Calculations on Br-adsorbed Al(100) (θ = 12.6 Br/nm², initially adsorbate-free surface) (1.27 nm² surface cell) with r2SCAN+rVV10 (remark: a rebuilt layer, which a real surface needn't reach; from a provisional projection) yield a back-bond strength as mean ICOHP before modification, Al–Al bonds that stay intact at surface Al bonding to 1 added Br of -1.92 eV and a bond-averaged ICOHP for intact back bonds from surface Al with 1 added Br to neighboring Al, after modification of -2.18 eV. Calculations on the band of the antisymmetric C-H stretch of CH2 bonded to C and Si (one mode per cell) at the reacting site after the step N-H* + Si(nPr)(OMe)3 → N-Si(nPr)(OMe)2* + MeOH on (0001) surface of β-Si$_{3}$N$_{4}$ bearing 6.0 NH$_{2}$ and 6.0 NH per square nanometer (cell area 1.5 nm²) with r2SCAN+rVV10 (remark: the product may have lower forms) yield an average bond length for the stretching mode of 1.100 angstrom and a bond-projected interatomic force constant in Cartesian coordinates of 28.4 eV/Å². Calculations on the vacancy–Si complex (VC–SiC) in 4H-CSi (C_k–C_k site pair, M(q = +2) = 0 μ_B, M(q = +1) = 1 μ_B) with HSE yield a (+2/+1) charge transition level above the VBM of 1.22 eV and a (+2/+1) charge transition level below the CBM of 1.92 eV. Calculations on an O atom (of a hydroxyl; neighbours In at 2.08 Å (which has 3 O), In at 2.21 Å (6 O), In at 2.43 Å (5 O); H at 1.017 Å; 1.02 Å from the defect) at interstitial H (charge -1; as a hydroxyl; nearest metals In at 2.6 Å, In at 2.6 Å, In at 2.7 Å, In at 2.8 Å and In at 3.1 Å) in In-Ga-Zn oxide (amorphous, 10:1:1 metal atomic ratio) with r²SCAN (remark: not checked against measurements; a learned potential made the glass; it may ionize in a larger cell; metals trap two of the electrons, and in HSE06 such forms are almost never as stable as charge +1; without the cell's charged background, about 0.2 eV higher per unit of positive charge; with the core hole its sign may differ) yield an initial-state ΔBE(O 1s) vs. the O mean in the defect-free film of 0.64 eV and an initial-state O 1s core-level shift (CLS) from the same atom's binding energy in the pristine structure of 1.10 eV. Calculations on Zn$_{2}$SnO$_{4}$ (P$_{4122}$):Zr_Sn 12.5%, 1.5×10²¹ cm⁻³ (periodic dopants in the neutral charge state, lattice vectors of the r2SCAN-relaxed undoped host, spin-orbit effects omitted) with r²SCAN (remark: not checked against measurements) yield a conduction band velocity normalized to the undoped band's at the level one electron per dopant would reach (corrected for the dopant array's band folding) of 1, a fraction of spectral weight remaining in the unfolded conduction band at the one-electron-per-dopant filling level of 94 %, a contribution of zirconium orbitals to the conduction band at the hypothetical Fermi surface for one electron per dopant of 0.9 % and a replaced-atom character of the undoped conduction band at the energy corresponding to a filling of one electron per dopant of 2.7 %. With r2SCAN + harmonic transition-state theory, we obtain for an O vacancy near the interface of SiO2 on Si(110) (0.1 Å into the Si from interface 1, total charge 0, reaction: Si-Si + H2 → Si-H + H-Si) (remark: one path at one site in one model; only H's modes are counted; no tunnelling; not checked against measurements) a ratio of forward rate constants for H and D, k$_{f}$(H)/k$_{f}$(D), at 125 °C of 1.9, a ratio of forward rate constants for H and D, k$_{f}$(H)/k$_{f}$(D), at 400 °C of 2.0, a k$_{H}$/k$_{D}$ for the reverse reaction at 125 °C of 2.2 and a k$_{H}$/k$_{D}$ for the reverse reaction at 400 °C of 1.8. Calculations on the band of the O-H stretch of hydrogen-bonded OH bonded to Hf (one mode per cell) at the reacting site after the step O-H* + O-Hf(OH)3* → (O)2Hf(OH)2* + H2O (earlier: HfCl4 binds at O-H and loses Cl as HCl, then H2O replaces the grafted group's Cl with OH, releasing HCl (three times)) on hydroxylated α-Al2O3(0001), with 15.3 bridging OH per nm² (1.4 nm² cell) with r2SCAN+rVV10 (remark: such values missed their lab check in r2SCAN+rVV10; the product may have lower forms) yield a harm. freq. of 3734 cm^-1 and a harmonic frequency of the deuterated isotopologue (D replacing H) of 2718 cm^-1. With r²SCAN, we obtain for Ge at the Mo position (GeMo) in Mo$_{3}$Si in Pm$\bar{3}$n, No. 223 a Bader charge on Ge of -0.12 e, a magnetic moment on the Ge atom of 0 μB, a relaxation volume of 1.4 Å3, a minimum Ge-Mo distance of 2.40 angstrom and a minimum Ge-Si distance of 2.74 angstrom. With ωB97X-D3(BJ), we obtain for gaseous RhH(GeH3)(acac)(CO) (acac: acetylacetonate) a net dipole moment of 2.75 D. Calculations on a shorted capacitor of polar (Pca21) Hf0.5Zr0.5O2 (001) on Ti-ended TiN(111) and under Pd(111) (8 cation planes thick, ordered alloy, rock-salt TiN and fcc Pd strained to fit the film, abrupt single-domain model, polarization counted from cubic fluorite, polarized away from the top interface) with LDA on r2SCAN+rVV10 geometries (remark: not checked against measurements; the top electrode is strained by up to 5.4%; the film became distorted at an interface) yield an out-of-plane electric field E$_{z}$ inside the film (negative if antiparallel to P) of -8.6 MV/cm. Calculations on peracetic-acid-mediated oxidation of the Si-Si bond of Si(OH)$_{3}$-Si(GeH$_{3}$)$_{3}$ (cluster model for SiGe) in water (1 M etchant, +3 explicit H2O, multi-step oxidation) with B3LYP-D4/C-PCM (remark: this method missed its lab check) yield a Gibbs free energy at 25 °C of the upper point relative to the lower point (points taken from the ωB97M-V barrier) of 72.9 kJ mol⁻¹. With rev-vdW-DF2, we obtain for solid Cr(C10H12O2)(CO)3 (C10H12O2 has SMILES CC1(c2ccccc2)OCCO1) (molecular crystal, space group P$\bar{1}$, Z = 2 in the primitive cell) (remark: this method missed its lab check on differences between like compounds; this functional's sublimation energies depend on the pseudopotentials) a static sublimation energy without vibrational contributions of 121.9 kJ mol⁻¹, a molar enthalpy of sublimation at T = 298 K of 115.6 kJ mol⁻¹, a static sublimation energy without molecular relaxation of 129.2 kJ mol⁻¹ and an energy change on relaxing an isolated molecule from its crystal geometry of -7.4 kJ mol⁻¹. With ωB97X-D3(BJ), we obtain for the gas-phase protolysis TiCp(OH)2Cl + H2O → TiCp(OH)3 + HCl a Ti–Cl bond distance (reacting bond, first reactant) of 2.25 angstrom, a MBO(Ti–Cl) for the reacting bond in the first reactant of 1.01, a Hirshfeld charge q_Ti in reactant 1 of 0.47 e, a R_H–O (reacting bond in reactant 2) of 0.96 angstrom and a H–O Mayer bond order in the second reactant (reacting bond) of 1.00. Calculations on P trapped at a vacancy of Ti in TiAlN2 in I41/amd (P next to 3 N, one Al atom moved from its own site to a site of Ti, including the vacancy's formation, P taken from PH3 with release of H2, removed Ti referred to the pure element) with r2SCAN+rVV10 on rescaled r2SCAN geometries (remark: not checked against measurements) yield a solution energy E$_{sol}$ excluding zero-point energy of 6.25 eV and a solution energy including r2SCAN zero-point energy of 6.08 eV. Calculations on vacancy-mediated Ge diffusion in AlMo$_{3}$ in Pm$\bar{3}$n, No. 223 (from substitutional Ge on the Mo sublattice plus an Mo vacancy, the most stable pair having Ge on an Al site) with PBEsol on r2SCAN geometries (remark: not checked against measurements; the host rearranges differently round the pair and the lone vacancy) yield an E$_{b}$(solute–vacancy), with E$_{b}$ > 0 for attraction of 1.46 eV. With r2SCAN on HSE06 geometries, we obtain for Ge on Y's site next to Ge on Y's site in cubic Y2O3 in Ia-3 (charge +1, spin 1/2, on the Y site with 6 O at a mean 2.28 Å and the Y site with 6 O at a mean 2.28 Å, about C1 symmetry, nucleus: Ge with 3 O at 1.82 to 1.89 Å, part of the defect and with the most spin) (remark: this charge is never the stable one; the isotropic part lacks core polarization) a ⁷³Ge Fermi contact hyperfine interaction of -773 MHz and an anisotropic ⁷³Ge hyperfine coupling constant b (A∥ = a + 2b) of -16.3 MHz.